Computed values

## B$_2$H$_6$/Al(111), clean surface, molecularly adsorbed at 0.91 per nm²
r2SCAN+rVV10 results
shortest nonbonded distance from adsorbate H to surface Al: 3.13 Å
largest change in B-H bond length on adsorption: 0.004 Å